Compound; Space group; System; Theory; Remark; Result
Ga1 In1 N6 Sc4; Cm; -; DFT (PBEsol); without LO-TO splitting; highest zone-center phonon 663 cm⁻¹
At3 Br1 Hf4 N4; Fmm2; -; HSE06+D3(BJ); -; "shear modulus (Hill average) 33.05 GPa; Young's modulus (Hill average) 81.09 GPa; highest zone-centre vibration of the computed cell 805.6 cm⁻¹; energy of mixing from HfNAt and HfNBr in the Pmmn structure 2.144 meV/atom; Poisson's ratio (Hill average) 0.227"
Ag2 Au1 In1; R3m; at the lattice parameters of Ag2ZnIn; HSE06 hybrid DFT; doubtful; mean Fermi velocity 12.36 10⁵ m/s
Ge1 P2 Pb1; I-42d; -; r2SCAN+SOC; -; volume 24.0 Å³ per atom
Al3 B4 N7; R3m; P = 5 GPa; HSE06 hybrid DFT; -; theoretical smallest direct gap 5.454 eV
Ti3BC3; P4/mmm; on the lattice of Sc3BC3; HSE06 hybrid DFT; -; density of states within about 0.2 eV of the Fermi level 0.215 states/eV per atom
Au2 Ge2 Y1; I4/mmm; -; r2SCAN meta-GGA; -; volume 19.8 Å³ per atom
CaIrGa3; I4mm; -; DFT (PBEsol); -; volume 19.0 Å³ per atom